Simulation summary

Formula & Space group & Case & Theory & Remark & Result \\
\hline
monoclinic KBiZr$_2$O$_6$ & C2/m & - & PBE & - & electron effective mass 1.33 m₀ \\
MgCd2O3 & P3m1 & - & CHGNet 0.3.0 (machine-learned potential) & - & G$_H$ 13.74 GPa; Young's modulus (Voigt–Reuss–Hill average) 39.16 GPa; elastic tensor component C$_{11}$ 111.1 GPa; elastic tensor component C$_{12}$ 72.73 GPa; elastic tensor component C$_{13}$ 71.59 GPa; elastic tensor component C$_{33}$ 139.6 GPa \\
tetragonal manganese monoselenide & I-4m2 & lattice fixed to that of MnS & PBE & - & magnetic moment per atom 0.00 μ_B/atom \\
hexagonal CuSn & P6/mmm & +2.4% isotropic strain within the (0001) plane & PBEsol & - & ε$_⊥$ (normal to the (0001) plane) -3.591 % \\
hexagonal AuCuGa$_2$O$_4$ & P-6m2 & under 9 GPa & PET-OMat-S (machine-learned potential) & - & average volume per atom 11.3 Å^3/atom \\
WSSe & - & sheet & PBEsol & doubtful & electron effective mass 0.42 m₀ \\
CrTiC2 & R-3m & - & SevenNet-0 (machine-learned potential) & - & enthalpy of formation -0.45 eV per atom \\
AgTaW2 & Cmm2 & - & EAM (force field) & - & lowest Γ-point phonon frequency excluding acoustic modes (imaginary reported as negative) 47.81 cm^-1 \\
hexagonal InGaO$_3$ & - & - & PBEsol & - & G$_H$ 76.49 GPa; Young's modulus (Voigt–Reuss–Hill average) 201.8 GPa; Poisson's ratio (Voigt–Reuss–Hill average) 0.320; longitudinal wave velocity of the polycrystalline aggregate 6.567 km/s; isotropic aggregate V$_S$ 3.382 km/s; Debye temperature derived from elastic moduli 498.8 K \\
rhombohedral Ru$_2$Co$_2$PdSi$_{10}$ & R3m & - & SCAN & doubtful: it includes the strain energy of another functional's geometry & enthalpy of formation -0.33 eV per atom \\
Rb2Sn2O5 & P4/mmm & +1.2% uniaxial strain along [100] & SevenNet-0 (machine-learned potential) & - & average volume per atom 17.0 Å^3/atom \\
orthorhombic Ti$_2$Pd$_2$GeSi & Pmn2$_1$ & - & SevenNet-0 (machine-learned potential) & - & G$_H$ 32.37 GPa; Young's modulus (Voigt–Reuss–Hill average) 90.55 GPa; Poisson's ratio (Voigt–Reuss–Hill average) 0.399; longitudinal wave velocity of the polycrystalline aggregate 5.108 km/s; isotropic aggregate V$_S$ 2.098 km/s; Debye temperature derived from elastic moduli 284.1 K \\